DFT-PBEsol predicts that trigonal HfZr3Pt2N2 (hafnium zirconium platinum nitride) [P3m1] has a lowest optical phonon at the zone centre (negative if imaginary) of 56.52 cm⁻¹. PET-MAD-S 1.6 (machine-learned potential) predicts that NaCaLaBr6 [P3] has a lowest optical phonon at the zone centre (negative if imaginary) of 51.44 cm⁻¹. MACE-MPA-0 (machine-learned potential) gives trigonal LiSrZnF6 (lithium strontium zinc fluoride) [P312] ((0001) plane strained biaxially by +1.5%, remaining dimensions unchanged) a lowest optical phonon at the zone centre (negative if imaginary) of 84.68 cm⁻¹. DFT (r2SCAN) predicts that monoclinic Mg2TiO4 (magnesium titanium oxide) [C2/m] has a lowest optical phonon at the zone centre (negative if imaginary) of -180.8 cm⁻¹, a mean electronic relative permittivity of 3.854 and a long-wavelength refractive index (mean over directions) of 1.963. Experimentally, Mg2TiO4 (cubic, Fd-3m) has a refractive index of 1.959 (at 589 nm). MACE-MPA-0 (machine-learned potential) predicts that Bi2O2Te [I4/mmm] (+1.6% biaxial strain in the (001) plane, other dimensions held) has a lowest optical phonon at the zone centre (negative if imaginary) of -26.39 cm⁻¹. DFT-PBEsol predicts that monoclinic MgGeSb2O8 [C2/m] has a lowest optical phonon at the zone centre (negative if imaginary) of 92.55 cm⁻¹. PET-OMat-S (machine-learned potential) gives tetragonal Pb4HgS3Se2 [I4mm] a lowest optical phonon at the zone centre (negative if imaginary) of 12.11 cm⁻¹. r²SCAN+D3(BJ) gives monoclinic IBr [P21/c] (under an applied pressure of 1 GPa) (remark: doubtful: it relaxed to a cell whose proportions differ from the given one's by over 8%) a lowest optical phonon at the zone centre (negative if imaginary) of 19.99 cm⁻¹.